TiO(CH$_{3}$CH(CH$_{3}$)O)3 adsorbed on the (100) surface of TiN terminated by both N and Ti by RPBE//rev-vdW-DF2 (remark: the same calculation in rev-vdW-DF2 missed its lab check) -> E$_{f}$ (vs. Ti(s), CH$_{4}$(g), H$_{2}$O(g), H$_{2}$(g)) 2.97 eV
oxygen vacancy (V_O) close to the interface between amorphous HfO$_{2}$ and amorphous Al$_{2}$O$_{3}$, layer: amorphous Al$_{2}$O$_{3}$, distance from interface 1: 0.1 Å, bonded atoms: 1 Al + 2 Hf, Fermi level: VBM of a-HfO$_{2}$, reference: O$_{2}$ molecules by HSE06 (remark: one site in one model; the defect moves or rebonds away from this site; a lower structure may be missing; not checked against measurements) -> formation energy, charge state +2 -3.10 eV
NH$_{2}$ on Rh(211) in the presence of preadsorbed acac (1.7 ligands/nm²), 1.78 nm² cell, acac: acetylacetonate by rev-vdW-DF2 (remark: this method missed its lab check on clean surfaces) -> E$_{form}$ using NH$_{3}$ gas and H$_{2}$ gas as references -0.92 eV
atomic H adsorbed on Si-terminated CoSi2(111) precovered with 5.4 Co per nm², 1.12 nm² cell by r²SCAN+rVV10//rev-vdW-DF2 (remark: the same calculation in rev-vdW-DF2 missed its lab check on clean surfaces; may include the slab's own magnetism) -> ΔE$_{form}$, H$_{2}$(g) reference -0.41 eV, E$_{ads}$ − E$_{ads}$(clean surface), positive if weaker 0.09 eV
AlCpCl adsorbed on Al-terminated Ni2Al3(10-11) by RPBE//rev-vdW-DF2 (remark: the same calculation in rev-vdW-DF2 missed its lab check) -> E$_{f}$ (vs. Al(s), CH$_{4}$(g), HCl(g), H$_{2}$(g)) 4.87 eV
CH$_{2}$CH$_{2}$OH/Ru(0001) precovered with dmbd at a density of 1.3 nm⁻², 1.59 nm² cell, dmbd: 2,3-dimethylbutadiene by rev-vdW-DF2 (remark: this method missed its lab check on clean surfaces) -> formation energy relative to CH$_{4}$(g), H$_{2}$O(g) and H$_{2}$(g) 1.41 eV
HCO adsorbed on Mo(110) precovered with 1.1 PhMe per nm², simulation cell of 1.75 nm² in the surface plane by optB88-vdW//rev-vdW-DF2 (remark: the same calculation in rev-vdW-DF2 missed its lab check on clean surfaces) -> formation energy relative to CH$_{4}$(g), H$_{2}$O(g) and H$_{2}$(g) 0.15 eV
an O vacancy near the interface of monoclinic ZrO2(001) on amorphous SiO2, 1.9 Å into the amorphous SiO2 from interface 2, at a site bonded to 2 Si, Fermi level at the VBM of monoclinic ZrO2, against O2 molecules by HISS (remark: one site in one model; not converged with the cell's size; not checked against measurements) -> formation energy, charge state +2 -1.20 eV
W(CH$_{3}$)Br$_{4}$ on W(110) by optB88-vdW//rev-vdW-DF2 (remark: the same calculation in rev-vdW-DF2 missed its lab check; some starts fell apart, so it may be short-lived) -> E$_{f}$ (vs. W(s), HBr(g), CH$_{4}$(g), H$_{2}$(g)) -5.45 eV
C$_{2}$H$_{5}$ on Ir(100) by RPBE//rev-vdW-DF2 (remark: the same calculation in rev-vdW-DF2 missed its lab check) -> E$_{form}$ using CH$_{4}$ gas and H$_{2}$ gas as references 1.41 eV
H adatom on F-precovered, Si-terminated NbSi$_{2}$(10-12) (13.7 F/nm²), simulation cell of 1.53 nm² in the surface plane by r²SCAN+rVV10//rev-vdW-DF2 (remark: the same calculation in rev-vdW-DF2 missed its lab check on clean surfaces; the surface itself rearranges; may include a further rebuilding of the surface) -> ΔE$_{form}$, H$_{2}$(g) reference -0.39 eV, E$_{ads}$ − E$_{ads}$(clean surface), positive if weaker 0.16 eV
interstitial H near the interface of SiO2 on 4H-SiC(1-100), 1.8 Å into the amorphous SiO2 from interface 2, bonded to 1 O at charge +1, bonded to 1 O at charge -1, Fermi level at the VBM of 4H-SiC, against H2 molecules by r2SCAN (remark: one site in one model; involves a charge that breaks a bond of the interface's own; the H stays a proton, with its electrons on the stack's own atoms; not checked against measurements) -> formation energy, charge state 0 -0.16 eV, formation energy, charge state -1 0.96 eV
CH$_{3}$N on Pt(111) by rev-vdW-DF2 (remark: this method missed its lab check) -> formation energy relative to CH$_{4}$(g), NH$_{3}$(g) and H$_{2}$(g) 0.76 eV
interstitial O near the a-Al$_{2}$O$_{3}$/a-InGa$_{3}$Zn$_{2}$O$_{8}$ interface, 2.2 Å into the amorphous InGa3Zn2O8 from interface 1, bonded to 1 Al + 1 In + 1 Zn at charge +2, bonded to 2 Al + 1 Ga + 1 Zn at charge -2, Fermi level at the VBM of amorphous InGa3Zn2O8, against O2 molecules by HISS (remark: one site in one model; the defect moves or rebonds away from this site; not converged with the cell's size; not checked against measurements) -> formation energy, charge state +2 -3.12 eV
vacant oxygen site near the boundary between (001)-oriented SnO and its amorphous Al$_{2}$O$_{3}$ overlayer, in a-Al$_{2}$O$_{3}$, 6.1 Å from interface 2, site bonded to 3 Al, E$_{F}$ at the SnO VBM, referenced to molecular O$_{2}$ by HISS (remark: one site in one model; a lower structure may be missing; not checked against measurements) -> formation energy, charge state +2 4.66 eV
Si vacancy near the interface of pseudomorphic Ge on Si(001), 4.8 Å into the Si from interface 1, at a site bonded to 4 Si, Fermi level at the VBM of Ge, against Si by HISS (remark: one site in one model; not checked against measurements) -> formation energy, charge state 0 4.82 eV, formation energy, charge state -1 4.71 eV, formation energy, charge state -2 4.87 eV
atomic H adsorbed on Al-terminated γ-TiAl(110) precovered with 3.7 CH3CH(CH3)O per nm², simulation cell of 1.37 nm² in the surface plane by RPBE//rev-vdW-DF2 (remark: the same calculation in rev-vdW-DF2 missed its lab check on clean surfaces; the search may have missed a lower arrangement of the layer) -> ΔE$_{form}$, H$_{2}$(g) reference -0.56 eV, E$_{ads}$ − E$_{ads}$(clean surface), positive if weaker -0.16 eV
CH3CNC(CH)CH2 adsorbed on Al/Cu-terminated θ-CuAl2(101) by optB88-vdW//rev-vdW-DF2 (remark: the same calculation in rev-vdW-DF2 missed its lab check) -> formation energy relative to CH$_{4}$(g), NH$_{3}$(g) and H$_{2}$(g) 5.99 eV
SiH$_{3}$ on Ni-terminated δ-Ni$_{2}$Si(100) (b < a < c setting) with 5.7 CO nm⁻² preadsorbed, simulation cell of 1.05 nm² in the surface plane by RPBE//rev-vdW-DF2 (remark: the same calculation in rev-vdW-DF2 missed its lab check on clean surfaces; the layer rearranges into a higher form than its reference, and a lower one may exist) -> E$_{form}$ using SiH$_{4}$ gas and H$_{2}$ gas as references -0.47 eV, E$_{ads}$ − E$_{ads}$(clean surface), positive if weaker 0.83 eV
SiIOCH3 adsorbed on Si-terminated ZrSi2(021) (axes c < a < b) by optB88-vdW//rev-vdW-DF2 (remark: the same calculation in rev-vdW-DF2 missed its lab check) -> ΔE$_{f}$ (references: CH$_{4}$(g), H$_{2}$O(g), SiH$_{4}$(g), HI(g), H$_{2}$(g)) -1.55 eV
interstitial Cl near the a-HfO$_{2}$/a-InGaZn$_{4}$O$_{7}$ interface, 3.2 Å into the amorphous InGaZn4O7 from interface 2, bonded to 3 Hf + 1 In + 1 Zn at charge +3, bonded to 2 Zn at charge -1, Fermi level at the VBM of amorphous InGaZn4O7, against Cl2 molecules by HISS (remark: one site in one model; not converged with the cell's size; not checked against measurements) -> formation energy, charge state +1 -0.15 eV
O_i in a-In-Zn-O (In:Zn = 5:1), site in which it sits as a peroxide ion with charge 0, the two O atoms having In neighbours at 2.13, 2.21 Å and at 2.14, 2.33, 2.63 Å respectively, Fermi level at E$_{CBM}$, μ_O = ½E_tot(O$_{2}$) by HSE06 (remark: a learned potential made the glass; not checked against measurements, and a related check on crystals missed; one site in one model; includes a lasting rearrangement of the glass) -> formation energy of the defect in the -2 charge state 0.18 eV
Ge on Si's site near the interface of pseudomorphic Si0.75Ge0.25 on Si(001), 7.5 Å into the Si from interface 1, at a site bonded to 4 Si, Fermi level at the VBM of Si0.75Ge0.25, against Ge and Si by r2SCAN (remark: one site in one model; not checked against measurements) -> formation energy, charge state 0 0.03 eV
CH adsorbate on the silicon-terminated (111) face of NiSi$_{2}$ already covered by 15.6 additional silicon atoms per square nanometer, simulation cell of 1.15 nm² in the surface plane by optB88-vdW//rev-vdW-DF2 (remark: the same calculation in rev-vdW-DF2 missed its lab check on clean surfaces; the surface itself rearranges; an adsorbed state may be short-lived) -> E$_{form}$ using CH$_{4}$ gas and H$_{2}$ gas as references 1.91 eV, E$_{ads}$ − E$_{ads}$(clean surface), positive if weaker 0.11 eV
interstitial O in amorphous In-Ga-Zn oxide (In:Ga:Zn = 3:1:1), at a site where it rests at charge 0 as a peroxide ion, with O bonded to In at 2.23 Å, In at 2.26 Å, and O bonded to In at 2.08 Å, Ga at 2.14 Å, Fermi level at the conduction band minimum, against ½O2 by HSE06 (remark: a learned potential made the glass; not checked against measurements, and a related check on crystals missed; a single hole may be bound too weakly; one site in one model; includes a lasting rearrangement of the glass) -> formation energy of the defect in the -1 charge state 0.68 eV
AlH(hfac) on Cu(111), hfac: hexafluoroacetylacetonate by RPBE//rev-vdW-DF2 (remark: the same calculation in rev-vdW-DF2 missed its lab check) -> energy of formation from Al(s), H$_{2}$O(g), CH$_{4}$(g), HF(g) and H$_{2}$(g) 9.91 eV
atomic Al adsorbed on Al-terminated RuAl(100) precovered with 14.9 Al per nm², simulation cell of 1.07 nm² in the surface plane by rev-vdW-DF2 (remark: this method missed its lab check on clean surfaces; the layer is metastable) -> ΔE$_{form}$ vs. Al(s) -0.08 eV, E$_{ads}$ − E$_{ads}$(clean surface), positive if weaker -0.85 eV
interstitial N near the a-SiO$_{2}$/a-InGaZnO$_{4}$ interface, 1.8 Å into the amorphous InGaZnO4 from interface 2, bonded to 1 Ga + 2 O at charge +3, bonded to 1 In + 1 O + 1 Si + 1 Zn at charge -1, Fermi level at the VBM of amorphous InGaZnO4, against N2 molecules by HSE06 (remark: one site in one model; not converged with the cell's size; not checked against measurements) -> formation energy, charge state +3 -1.54 eV, formation energy, charge state +2 -0.34 eV
O_i defect in amorphous In-Ga-Zn oxide, cation ratio In:Ga:Zn = 1:2:1, at a site where it rests at charge 0 as a peroxide ion, with O bonded to Ga at 1.87 Å, Zn at 2.22 Å, and O bonded to Zn at 1.96 Å, In at 2.15 Å, Fermi level at the conduction band minimum, against ½O2 by HSE06 (remark: a learned potential made the glass; not checked against measurements, and a related check on crystals missed; one site in one model; includes a lasting rearrangement of the glass) -> formation energy of the defect in the -2 charge state -1.12 eV
an O vacancy near the interface of amorphous HfO2 on amorphous In2O3, 3.7 Å into the amorphous In2O3 from interface 1, at a site bonded to 3 In, Fermi level at the VBM of amorphous In2O3, against O2 molecules by r2SCAN (remark: one site in one model; a lower structure may be missing; not checked against measurements) -> formation energy, charge state +2 0.66 eV
interstitial O near the interface of amorphous HfO2 on amorphous InGa3Zn2O8, 0.1 Å into the amorphous HfO2 from interface 2, bonded to 1 In + 2 O at charge +2, bonded to 2 Ga + 1 In + 1 Zn at charge -2, Fermi level at the VBM of amorphous InGa3Zn2O8, against O2 molecules by r2SCAN (remark: one site in one model; the defect moves or rebonds away from this site; its depth differs with its charge; not checked against measurements) -> formation energy, charge state +1 0.33 eV
Al vacancy near the pseudomorphic Al$_{0.25}$Ga$_{0.75}$N/GaN(0001) interface, 6.1 Å into the Al0.25Ga0.75N from interface 2, the N face, (000-1), of GaN against Al0.25Ga0.75N, at a site bonded to 4 N, Fermi level at the VBM of GaN, against fcc Al by HSE06 (remark: one site in one model; the defect moves or rebonds away from this site; a hybrid's energy for a metal is a doubtful reference; not checked against measurements) -> formation energy, charge state +4 7.26 eV, formation energy, charge state +3 7.22 eV, formation energy, charge state +2 8.14 eV